Calculated properties

crystal & space group & case & theory & remark & result \\
\hline
Ca$_2$PtPd & Fm$\bar{3}$m & - & DFT (LDA) & doubtful & mean Fermi velocity 5.338 10⁵ m/s \\
hcp tin & P6$_3$/mmc & - & DFT (r2SCAN) & doubtful & mean Fermi velocity 13.36 10⁵ m/s \\
MoCu$_2$ & P4/mmm & - & DFT (r2SCAN) & doubtful & mean Fermi velocity 4.922 10⁵ m/s \\
MgScIrPt & F-43m & - & mBEEF & - & mean Fermi velocity 4.713 10⁵ m/s \\
Ba3Y & P-6m2 & - & vdW-DF3-opt1 & doubtful & mean Fermi velocity 1.977 10⁵ m/s \\
MgCd$_2$Sn & P4/mmm & - & hybrid DFT (HSE06) & doubtful & mean Fermi velocity 13.14 10⁵ m/s \\
InAuAs2 & P2/m & - & DFT (LDA) & doubtful & mean Fermi velocity 6.471 10⁵ m/s \\
L21 ZrPd$_2$Al & - & (001) plane strained biaxially by +3% & hybrid DFT (HSE06) & - & mean Fermi velocity 4.813 10⁵ m/s; energy relative to the unstrained cell 10.34 meV/atom; mean in-plane stress, positive in tension 3.872 GPa \\
Ti3Au & I4/mmm & - & hybrid DFT (HSE06) & doubtful & mean Fermi velocity 2.476 10⁵ m/s \\
MgIr$_2$Ga & P4/mmm & - & DFT (r2SCAN) & doubtful & mean Fermi velocity 9.728 10⁵ m/s \\
InSn & Pmmn & - & DFT-PBEsol & doubtful & mean Fermi velocity 9.545 10⁵ m/s \\
SrPb2Bi & P4/mmm & +1.6% biaxial strain in the (110) plane, other dimensions held & DFT (LDA) & - & mean Fermi velocity 6.267 10⁵ m/s; energy relative to the unstrained cell 4.893 meV/atom; mean in-plane stress, positive in tension 1.616 GPa \\